Calculated properties

M08-HX gives Sr2AlNbO6 (Fm-3m) (+4.5% uniaxial strain along [111]) a theoretical smallest direct gap of 7.426 eV.
HSE06+D3(BJ) predicts that BrSe2 (No. 12) has a theoretical smallest direct gap of 1.717 eV.